1. BeIn2P2S (P-6m2, #187): DFT-r2SCAN average electron effective mass 0.38 m0